DFT results

r2SCAN+rVV10 predicts that polar orthorhombic (Pca21) ZrO2 with Ce on 12.5% of the cation sites ((001) film at -2% biaxial strain, one quasi-random Zr28Ce4O64 cell, uniform polarization reversal with the polar and spacer layers swapping roles) (remark: this method missed its lab check; real films switch at far lower fields) has an intrinsic coercive field for forward switching, from the steepest slope of the energy path of 7.0 MV/cm and an E_c (intrinsic, max. path slope, backward) of 6.1 MV/cm.
r2SCAN+rVV10 gives the wurtzite polymorph of GaN with As substituting for 4.17 of every 100 anions (mechanically free, Ga48N46As2 cell, homogeneous polarity inversion along the layered hexagonal pathway) (remark: this method missed its lab check; real films switch at far lower fields) an intrinsic coercive field for forward switching, from the steepest slope of the energy path of 38.2 MV/cm and an E_c (intrinsic, max. path slope, backward) of 38.1 MV/cm.